MACE-MPA-0 (machine-learned potential) predicts that SnGaRh6 (No. 65) has a bulk modulus of 231 GPa.